r²SCAN predicts that Co12Sc2B7 [P-6] has an avg. Bader vol. (Sc) of 9.3 Å³, an avg. Bader vol. (Co) of 10.0 Å³ and an avg. Bader vol. (B) of 8.2 Å³.
r²SCAN predicts that Heusler Pd2LiGe has an avg. Bader vol. (Li) of 3.0 Å³, an avg. Bader vol. (Pd) of 18.5 Å³ and an avg. Bader vol. (Ge) of 14.7 Å³.
r²SCAN gives CuPd12Y4 [Im-3m] an avg. Bader vol. (Y) of 14.0 Å³, an avg. Bader vol. (Pd) of 18.9 Å³ and an avg. Bader vol. (Cu) of 11.6 Å³.
r²SCAN predicts that InCuLu [P-62m] has an avg. Bader vol. (Lu) of 15.8 Å³, an avg. Bader vol. (Cu) of 19.8 Å³ and an avg. Bader vol. (In) of 23.8 Å³.
r²SCAN predicts that Hf4GeSb7 [Pm] has an avg. Bader vol. (Hf) of 15.4 Å³, an avg. Bader vol. (Ge) of 21.0 Å³ and an avg. Bader vol. (Sb) of 27.8 Å³.
r²SCAN predicts that V2Nb2TiB6 [Cmmm] has an avg. Bader vol. (Ti) of 8.2 Å³, an avg. Bader vol. (Nb) of 12.5 Å³, an avg. Bader vol. (V) of 9.6 Å³ and an avg. Bader vol. (B) of 9.2 Å³.
r2SCAN+rVV10 predicts that MnSr3As3 [Pnma] has an avg. Bader vol. (Sr) of 20.3 Å³, an avg. Bader vol. (Mn) of 15.7 Å³ and an avg. Bader vol. (As) of 39.5 Å³.
r²SCAN predicts that SnAu4Mg2 [C2/m] has an avg. Bader vol. (Mg) of 5.8 Å³, an avg. Bader vol. (Au) of 24.5 Å³ and an avg. Bader vol. (Sn) of 19.8 Å³.
r²SCAN predicts that ZnPdCe [Pnma] has an avg. Bader vol. (Ce) of 21.3 Å³, an avg. Bader vol. (Pd) of 23.7 Å³ and an avg. Bader vol. (Zn) of 17.2 Å³.
r2SCAN+U predicts that Fe7Ba2O18 [P-1] has an avg. Bader vol. (Ba) of 21.4 Å³, an avg. Bader vol. (Fe) of 6.6 Å³ and an avg. Bader vol. (O) of 11.6 Å³.
r²SCAN predicts that YLaSbO2 [I4mm] has an avg. Bader vol. (La) of 20.4 Å³, an avg. Bader vol. (Y) of 14.6 Å³, an avg. Bader vol. (Sb) of 44.6 Å³ and an avg. Bader vol. (O) of 13.5 Å³.
r²SCAN gives AuCaSr [I4mm] an avg. Bader vol. (Sr) of 25.5 Å³, an avg. Bader vol. (Ca) of 27.1 Å³ and an avg. Bader vol. (Au) of 45.0 Å³.